Simulation summary

1. Ta₅Tl₂Te₂ (I4/mmm): DFT (PBEsol) E_form -0.12 eV per atom
2. NiPd₅ (P4/nmm): DFT (r2SCAN) E_form 0.00 eV per atom